Calculated properties

crystal & system & method & remark & average back-bond ICOHP to Rh before surface modification (bonds that stay intact, surface Rh that receives 1 added F) [eV] & ⟨ICOHP⟩ of intact Rh–Rh backbonds, after modification, surface Rh with 1 added F [eV] \\
\hline
initially bare Rh(111), after adsorbing 4.0 F per nm² & 0.75 nm² cell & r2SCAN+rVV10 & from a provisional projection; r2SCAN+rVV10's magnetism here may be an artefact & -1.27 & -1.21 \\